Calculations on AtO$_{2}$RaSb (space group Cmcm, No. 63) with r2SCAN+rVV10 yield a conduction-band effective mass along c of 0.60 m₀, an effective mass of electrons along the crystallographic a axis of 0.83 m₀ and an electron m* (∥ b) of 0.87 m₀.
With r2SCAN+rVV10, we obtain for ordered CaI$_{1.5}$Cl$_{0.5}$ (space group C2/m, No. 12) an electron m* (∥ b) of 0.49 m₀, an electron mass 6° off the ab-plane normal of 0.87 m₀ and an electron m* at 6° relative to the a axis of 2.0 m₀.